CaLaF5 (space group I41md) | DFT-r2SCAN | volume: 13 Å³ per atom
Ni4MnO5 (space group C2/m) | r2SCAN+U | net moment: 0.0 μB per atom
orthorhombic VMgLiO4 (space group Cmcm, no. 63) | r2SCAN+U | oxidation limit against Li: 3.91 V | reduction limit against Li: 2.43 V | capacity for Li of the first step of oxidation: 183 mAh/g | capacity for Li of the first step of reduction: 147 mAh/g
rhombohedral MoRb3I3Br3 (space group R3c, no. 161) | DFT-HSE06 | calculated least direct gap: 3.49 eV
orthorhombic VCr2O6 (space group Pna21, no. 33) | r2SCANh | largest atomic moment: 2.12 μB | magnetisation: 0.67 T | lead of parallel spins over the best other order: 10 meV per magnetic atom
tetragonal IrMg2H5 (space group P4/nmm, no. 129) | DFT-HSE06 | calculated least direct gap: 2.70 eV
cubic MnLa2H6 (space group Fm-3m, no. 225) | DFT-r2SCAN | net moment: 0.1 μB per atom
monoclinic FeCa3NaO5 (space group C2/m, no. 12) | r2SCAN+U (remark: the magnetic order is undecided) | net moment: 0.0 μB per atom
triclinic Mg2B2O5 | PET-MAD corrected by r2SCAN | mean linear thermal expansion from 300 K to 1200 K in dynamics under a potential corrected by DFT: 13.2 10⁻⁶/K | size of the mean linear thermal expansion from 300 to 1200 K: 13.2 10⁻⁶/K | largest less least expansion among the cell's axes, from 300 K to 1200 K, in dynamics under a potential corrected by DFT: 17.4 10⁻⁶/K
triclinic KSO4 (space group P-1, no. 2) | r2SCAN+rVV10 | energy of formation: -1.6 eV per atom [measured: formation enthalpy = -458.3 kcal/mol for K2S2O8 (triclinic)]
CsLa3O5 (space group R3m) | r2SCAN+rVV10 | energy of formation: -3.3 eV per atom
HfBr3 (space group P63/mcm) | r2SCAN+rVV10 | volume: 30 Å³ per atom